{"compound": "Cd16 In1 P1 Te31 Zn15(100)", "space_group": "Cm", "method": "r²SCAN", "surface energy [J/m²]": 0.28}
{"compound": "lanthanum dimolybdate (La2Mo2O9)", "space_group": "P1", "method": "r²SCAN", "shear modulus [GPa]": 36, "Young's modulus [GPa]": 94}
{"compound": "Al1 Ba3 H1 O4(112)", "space_group": "I4/mcm", "system": "atoms: as cut", "method": "band alignment in G0W0 (on r2SCAN's bands)", "ionisation energy by G0W0 [eV]": 3.78, "electron affinity by G0W0 [eV]": -2.10}
{"compound": "H1 Ti3(0001)", "space_group": "R-3m", "method": "r²SCAN", "surface energy [J/m²]": 0.87}